Computed values

1. AlN, v_Al-Zn_Al associate, charge 0, spin 1, about Cs symmetry, nucleus: Al with 4 N at 1.87 to 1.88 Å, 5.11 Å from the atom with the most spin, mean of 2 alike: PBEsol on HSE06 geometries (remark: the ground state is unsure; may be spin-contaminated; the isotropic part lacks core polarization) isotropic ²⁷Al HFCC -12.2 MHz, ²⁷Al dipolar hyperfine coupling b (A_∥ = a_iso + 2b) 0.53 MHz